Q: What does SCAN+rVV10 give for ordered Mg₀.₇₅Zn₀.₂₅O (space group Cmmm) (-2% biaxial strain in the (001) plane)?
A: The V/N is 9.0 Å3/atom.

Task: estimate the BEEF-vdW result for Zr3Sc2Zn (space group P4/mmm).
Answer: V/N 22.0 Å3/atom

Q: What does OFR2 give for LuZrTi2P2 (space group I4mm) (+1.5% biaxial strain in the (001) plane)?
A: The V/N is 17.2 Å3/atom.

Q: What does GFN1-xTB (tight binding) give for Ge₃Si₂C (space group I4̄m2) (at 2.5 GPa)?
A: The V/N is 19.2 Å3/atom.

Q: What does r2SCAN-L give for In₂NP (space group Pmc2₁)?
A: The V/N is 20.3 Å3/atom.

Q: What does r2SCAN meta-GGA give for ZnCuZrSc (space group P4mm)?
A: The V/N is 17.8 Å3/atom.

Task: estimate the HSE06 hybrid DFT result for Al₃GaSb₃As (space group Pmm2).
Answer: V/N 27.6 Å3/atom

Task: estimate the MACE-MPA-0 (machine-learned potential) result for AuIrTi₄ (space group P4/mmm).
Answer: V/N 16.2 Å3/atom

Q: What does r2SCAN meta-GGA give for CdSrC₂N₄ (space group Cmcm)?
A: The V/N is 16.1 Å3/atom.

Task: estimate the HSE06 hybrid DFT result for Zn₄MgSe₂Te₃ (space group R3m) (+1% uniaxial strain along [1-100]).
Answer: V/N 27.6 Å3/atom

Q: What does PET-MAD-S 1.6 (machine-learned potential) give for ZrSe2 (space group I-42d)?
A: The V/N is 33.7 Å3/atom.

Q: What does PBEsol+U give for ZnCdCaS₃ (space group Cm)?
A: The V/N is 24.5 Å3/atom.

Task: estimate the r2SCAN meta-GGA result for HgTi₂Br₄ (space group C2/m).
Answer: V/N 29.5 Å3/atom

Q: What does r2SCAN+SOC give for BaAgZn2Ga (space group Imm2) (at 2 GPa)?
A: The V/N is 21.8 Å3/atom.

Q: What does EAM (force field) give for PtAuAg2 (space group P4mm)?
A: The V/N is 16.3 Å3/atom.

Q: What does r2SCAN+rVV10 give for NiLaSi₂ (space group R3m)?
A: The V/N is 18.5 Å3/atom.